DFT results

An O atom (neighbours Ga at 1.87 Å (which has 4 O), Ga at 1.87 Å (4 O), In at 2.11 Å (5 O); 2.53 Å from the defect) at an O vacancy holding one H (charge +1; as H on metal; the missing O was bonded to 3 In and 1 Ga; nearest metals In at 2.1 Å, In at 2.2 Å, Ga at 2.3 Å, In at 2.3 Å and Ga at 3.3 Å) in amorphous-phase InGaZnO4 was studied in HSE06 ΔSCF on r2SCAN geometries (remark: not checked against measurements; a learned potential made the glass; without the cell's charged background, about 0.2 eV higher per unit of positive charge), where its ΔEB(O 1s) with respect to the pristine-film O average equals 0.96 eV.